Computed values

| formula | space group | functional | remark | result |
|---|---|---|---|---|
| Nb2VWAl2 | C2/m | r2SCAN | - | D(E) averaged from about 0.4 eV below to about 0.4 eV above E_F 0.712 states/eV per atom; Γ-point frequency of the computational cell's topmost phonon branch 518.0 cm⁻¹; excess enthalpy over a mechanical mixture of Imma NbVAl and Imma NbWAl -15.53 meV per atom |
| MgPt3 | Fmmm | HSE06 | - | D(E) averaged from about 0.4 eV below to about 0.4 eV above E_F 0.722 states/eV per atom; Γ-point frequency of the computational cell's topmost phonon branch 276.5 cm⁻¹ |
| MnWPt10 | C2/m | vdW-DF-cx | not the ground state; doubtful | D(E) averaged from about 0.4 eV below to about 0.4 eV above E_F 0.942 states/eV per atom |
| WOCl3 (tungsten(V) oxytrichloride) | Cmcm | r2SCAN | - | D(E) averaged from about 0.4 eV below to about 0.4 eV above E_F 0.576 states/eV per atom |